Within r²SCAN+rVV10, C11H16O5 (space group P-1) is found to have an electron mass (at 2° from [111]) of 5.2 m_e and an electron mass (at 18° from [1−1−1]) of 33 m_e.
Rb$_{2}$CeAcSe$_{4}$ (space group P2/m) was studied in r²SCAN+rVV10, where its electron mass (along b) equals 11 m_e and its electron mass (along a) equals 38 m_e.
C$_{6}$H$_{4}$ClN$_{3}$O$_{4}$ (space group P2$_{1}$) was studied in r²SCAN+rVV10, where its electron mass (along a) equals 8.3 m_e and its electron mass (along b) equals 12 m_e.
TaMoS4 (space group Pm) was studied in r²SCAN+rVV10, where its electron mass (at 2° from a) equals 0.49 m_e, its electron mass (along b) equals 1.1 m_e and its electron mass (at 2° from the normal to the ab plane) equals 17 m_e.
Within r²SCAN+U, SrMn(PO$_{4}$)$_{2}$ (space group C2/m) is found to have an electron mass (along b) of 10 m_e and an electron mass (at 41° from a) of 16 m_e.
Within r²SCAN+rVV10, Cs$_{2}$Hg$_{3}$I$_{8}$ (space group Cm) is found to have an electron mass (at 15° from [101]) of 0.32 m_e, an electron mass (at 13° from [10−1]) of 0.41 m_e and an electron mass (along b) of 0.55 m_e.
Tl3Tb2BiSe6 (space group C2/m) was studied in r²SCAN+rVV10, where its electron mass (along [10−1]) equals 0.15 m_e and its electron mass (across that direction) equals 0.42 m_e.
Ba$_{4}$AsPBr$_{2}$ (space group P2/m) was studied in r²SCAN+rVV10, where its electron mass (at 9° from the normal to the ab plane) equals 0.46 m_e and its electron mass (across that direction) equals 0.47 m_e.
Within r2SCAN, SrCaSi (space group P4/nmm) is found to have an electron mass (in the ab plane) of 0.68 m_e and an electron mass (along c) of 0.26 m_e.
Within r²SCAN+rVV10, Tl$_{2}$Ag$_{2}$ThTe$_{4}$ (space group C2/m) is found to have an electron mass (at 7° from c) of 0.48 m_e, an electron mass (along b) of 0.50 m_e and an electron mass (at 7° from the normal to the bc plane) of 3.2 m_e.
Li$_{4}$CaAs$_{2}$ (space group R$\bar{3}$m) was studied in r2SCAN, where its electron mass (in the ab plane) equals 0.57 m_e and its electron mass (along c) equals 0.30 m_e.
Within r²SCAN+rVV10, C$_{5}$H$_{6}$BrClN$_{4}$ (space group C2/c) is found to have an electron mass (at 17° from the normal to the ab plane) of 7.5 m_e and an electron mass (along b) of 42 m_e.
C$_{6}$H$_{7}$N$_{3}$O (space group C2/c) was studied in r²SCAN+rVV10, where its electron mass (at 6° from the normal to the bc plane) equals 5.0 m_e, its electron mass (at 6° from c) equals 10 m_e and its electron mass (along b) equals 13 m_e.
Within r²SCAN+U+rVV10, MnTcCl$_{6}$ (space group C2) is found to have an electron mass (along a) of 2.3 m_e and an electron mass (along b) of 2.4 m_e.
Within r2SCAN, MnSc$_{2}$HfS$_{6}$ (space group R3) is found to have an electron mass (in the ab plane) of 1.6 m_e and an electron mass (along c) of 3.5 m_e.
LiBaAlP2 (space group C2/m) was studied in r2SCAN, where its electron mass (along b) equals 0.16 m_e, its electron mass (at 7° from c) equals 1.1 m_e and its electron mass (at 7° from the normal to the bc plane) equals 2.6 m_e.